{"compound": "tetragonal Hf2Zr3CN4", "space_group": "I4mm", "method": "PET-OMat-S (machine-learned potential)", "V/N [Å³/atom]": 12}
{"compound": "tetragonal hafnium cobalt vanadium silicide (HfCoVSi2)", "space_group": "I-4m2", "method": "MACE-MPA-0 (machine-learned potential)", "V/N [Å³/atom]": 14}